With rev-vdW-DF2, we obtain for CH3NCH2 adsorbed on the Hf/N-terminated HfN(100) surface (remark: the program warned about an electronic state) a zero-point energy change on adsorption of -0.01 eV, a net Bader charge on the adsorbate of -1.09 e, a work function change on adsorption (one adsorbate per 1.03 nm²) of 0.33 eV and a highest harmonic wavenumber of the adsorbate of 2941 cm-1.